Calculated properties

hybrid DFT (HSE06) run on NbB₂ (niobium diboride) [P3̄m1], substitutional vanadium on the niobium site, 1 in 18 finished: substitution energy = 0.36 eV
mBEEF run on Al₂BPAs₂ [P3m1], point defect Cd_Al (next to 3 As and 1 P), 1 in 8 (remark: doubtful: it includes the strain energy of another functional's geometry) finished: substitution energy = 2.02 eV
SevenNet-l3i5 (machine-learned potential) run on Ti4N2PSb [P-6m2], O substituting for P, 1 in 4 (remark: doubtful: it relaxed to a cell whose proportions differ from the given one's by over 8%) finished: substitution energy = -2.13 eV
rVV10 run on hexagonal gallium monotelluride, point defect In_Te, 1 in 16 finished: substitution energy = 1.85 eV
r²SCAN+D3(BJ) run on Ca₂SnO₄ (dicalcium stannate) [Pbam], point defect Sc_Sn, 1 in 4 finished: substitution energy = -2.36 eV
DFT (PBEsol) run on Ca₅Hg₃ [Fmmm], point defect Ga_Hg (9-fold site), 1 in 12 finished: substitution energy = 0.34 eV
hybrid DFT (HSE06) run on hexagonal yttrium disilicide, point defect Sn_Y, 1 in 8 finished: substitution energy = 3.89 eV
AM05 run on YNiSi [I41md], Cu substituting for Ni, 1 in 10 (remark: doubtful: it includes the strain energy of another functional's geometry) finished: substitution energy = 0.47 eV
optB88-vdW run on YFeCo₃B [P6/mmm], point defect Al_B, 1 in 6 (remark: doubtful: it includes the strain energy of another functional's geometry) finished: substitution energy = 1.43 eV
optPBE-vdW run on Sc₄RhPd₂Ga [R3̄m], point defect In_Ga, 1 in 4 (remark: doubtful: it includes the strain energy of another functional's geometry) finished: substitution energy = 0.54 eV
PET-OMat-S (machine-learned potential) run on Ba4PdAg3 [Pmm2], Au substituting for Pd, 1 in 4 finished: substitution energy = -0.44 eV
DFT (LDA) run on Mo₂SSeTe₂ [P1], point defect Sb_Se, 1 in 6 (remark: doubtful: it includes the strain energy of another functional's geometry) finished: substitution energy = 1.84 eV
DFT (r2SCAN) run on La₃Ru₂Sn₇ [P2/m], point defect As_Sn (site 2 of 4), 1 in 14 finished: substitution energy = -0.47 eV
DFT (r2SCAN) run on Hf₅Ge₃ [P6₃/mcm], point defect Al_Ge, 1 in 12 finished: substitution energy = 0.83 eV
MACE-MPA-0+D3(BJ) (machine-learned potential) run on InAl3P3As [P1], Sn substituting for Al (site 2 of 3), 1 in 12 finished: substitution energy = 0.93 eV
DFT (r2SCAN) run on In₄N₂PAs [P1], point defect S_N (site 1 of 2), 1 in 8 finished: substitution energy = -2.36 eV